1. Zn(C₂H₅)₂F(ads) → Zn(C₂H₅)₂(ads) + F(ads) on the Ru(0001) surface: rev-vdW-DF2 (remark: this method missed its lab check; only an estimate, as no saddle converged; a reactant or product has no intact minimum; further bonds break past the saddle) forward activation barrier from the adsorbed reactant 0.17 eV